Compound; Symmetry; Case; expt.; Functional; Energy of formation [eV/atom]
HfZr4Sb4; Cmcm, no. 63; -; -; DFT-r2SCAN; -0.72
KBaInP2; Cmc2_1, no. 36; -; -; DFT-PBE; -0.64
Ho2NiMnO6; P2_1/c, no. 14; -; -; r²SCAN+U; -2.91
Hf3CoB2; Amm2, no. 38; -; -; DFT-r2SCAN; -0.59
Na2PdH3; Cmmm, no. 65; -; -; r²SCANh; -0.32
UTiB4; P6/mmm, no. 191; -; -; DFT-r2SCAN; -0.86
rocksalt RbH; Fm-3m, no. 225; -; formation enthalpy -52.3 kJ/mol (single crystal, 298 K); DFT-PBE; -0.16
β-cristobalite AlPO4; -; -; AlPO4 (phase not stated): formation enthalpy -1733.8 kJ/mol (single crystal, 298 K); DFT-PBE; -2.61
Li3OsO4; I4/mmm, no. 139; -; -; DFT-r2SCAN; -1.71
Fe7Pt2Ga; Cmmm, no. 65; -; -; DFT-r2SCAN; -0.15
Li7N2F; C2/c, no. 15; -; -; DFT-PBE; -0.81
ScTiO3; R3c, no. 161; -; -; DFT-r2SCAN; -3.46
AgPaO3; I4_1/amd, no. 141; -; -; DFT-PBE; -2.44
Ba2FeSbO6; P-3m1, no. 164; -; -; DFT-r2SCAN; -2.35
CuScW2O8; P-1; -; -; DFT-r2SCAN; -2.41
SrGe2; I4_1/amd, no. 141; -; -; DFT-r2SCAN; -0.54
LiSbS2; C2/c, no. 15; -; -; rev-vdW-DF2; -0.74
Cu4Mn3O8; I4/mmm, no. 139; -; -; r²SCAN+U; -1.28
CrPaF7; Imma, no. 74; -; -; r²SCAN+U; -3.56
RuO(AsO4); P4/n, no. 85; -; -; DFT-r2SCAN; -1.09
K2ZnCl4; P2_1, no. 4; -; -; DFT-PBE; -1.70
LaAs2; C2/m, no. 12; -; -; DFT-r2SCAN; -1.20
SrIrIn4; Fmmm; no spin; -; DFT-r2SCAN; -0.34
GdI2Br; C2/m, no. 12; -; -; r²SCAN+rVV10; -1.75
YNi5; P6/mmm, no. 191; -; formation enthalpy -204 kJ/mol (298 K, aluminium solution calorimetry); DFT-r2SCAN; -0.29
CsSb(PO4)2; P-3, no. 147; -; -; DFT-PBE; -1.98
La2H4Te; P-3m1, no. 164; -; -; r²SCANh; -0.97
NaAlTe2; I-42d, no. 122; -; -; DFT-r2SCAN; -0.84
Rb3NbSe2S2; Fmm2; -; -; r²SCAN+rVV10; -1.37
ZnBe2CrN4; Pc; -; -; DFT-r2SCAN; -0.63
NaBa2O2Br; Imm2, no. 44; -; -; r²SCAN+rVV10; -2.41
As; P2/m; -; As (γ yellow): formation enthalpy 3.53 kcal/mol (298 K); DFT-PBEsol; 0.01